First-principles data

DFT (r2SCAN) run on Ni1 Sc2 [Pnma] finished: magnetic moment per atom = 0.00 μB/atom
r²SCAN+U run on Co1 O3 V1 [C2/m] finished: magnetic moment per atom = 0.00 μB/atom